First-principles data

## LaPd2GeSb (space group P4/nmm)
DFT (r2SCAN) results
volume: 21.1 Å³/atom

## Y₂Au₂Bi (space group P4/mbm)
DFT (r2SCAN) results
volume: 24.5 Å³/atom